Computed values

Calculations on W(NtBu)2(NMe2)2 adsorbed on bare MgO(100) (coverage 0.57 per nm², intact) with r2SCAN+rVV10 yield a shortest bond length between an N atom of the adsorbate and an Mg atom of the surface of 2.18 Å, a shortest bond length between an W atom of the adsorbate and an O atom of the surface of 2.12 Å, a largest Δr(W–N) upon adsorption of 0.165 Å, a largest Δr(C–N) upon adsorption of 0.031 Å and a largest Δr(C–H) upon adsorption of 0.013 Å.